Calculated properties

Q: What does r2SCAN meta-GGA give for a neutral Ti vacancy in AgCrTiS4 (P2/m) (28-atom cell)?
A: The average outward relaxation of the first-neighbor shell around the defect is -0.039 Å and the maximum change in position of a host atom is 0.681 Å.

Q: What does HSE06 hybrid DFT give for the (100) surface of In3Al2P3As2 (Imm2) (6.1 Å film)?
A: The calculated band gap is 0.92 eV.

Task: estimate the r2SCAN+rVV10 result for neutral Ni on the Pt site (next to 4 Fe, 4 Ni and 4 Pt) in Fe2Pt3Ni3 (F222) (32-atom simulation cell).
Answer: electronic DOS in a window of about ±0.4 eV centered on the Fermi energy 0.630 states/eV per atom, electron spin polarization in an energy window around EF -58.01 %, net magnetic moment of the simulation cell (spin only) 41.55 Bohr magnetons and largest local magnetic moment (spin contribution) 3.416 Bohr magnetons

Q: What does BEEF-vdW give for the (010) face of AgCu5 (Cmmm) (d_slab = 5.5 Å) (remark: doubtful)?
A: The work function Φ is 4.74 eV.

Task: estimate the DFT (PBEsol) result for Rb2BaO2 (C2/m).
Answer: lattice parameter a 6.884 Å, cell parameter along the b axis 3.977 Å and unit-cell edge length c 10.29 Å

Task: estimate the HSE06 hybrid DFT result for Cs2OsO2Cl4 (I4/mmm).
Answer: calculated band gap 3.42 eV

Q: What does PET-OMat-S (machine-learned potential) give for LaYCoIn (Cmc2_1)?
A: The bulk modulus K is 50 GPa.

Q: What does DFT (PBEsol) give for substitutional Ta on the Ti site (site 3 of 5) in Ti5Pd2NiSi8 (Pm) (x_Ta = 20%)?
A: The electronic DOS in a window of about ±0.4 eV centered on the Fermi energy is 0.491 states/eV per atom.